First-principles data

Task: estimate the r2SCAN+rVV10//rev-vdW-DF2 result for the reaction SiH2Cl2* → SiHCl2* + H* on Co/Si-terminated CoSi(100) precovered with 13.7 Si per nm² (1.17 nm² cell) (remark: the same calculation in rev-vdW-DF2 missed its lab check on clean surfaces' barriers; the slab's lower magnetic state isn't used; it binds differently on the clean surface).
Answer: change in transition-state energy from the clean surface, with both energies relative to the gas 1.63 eV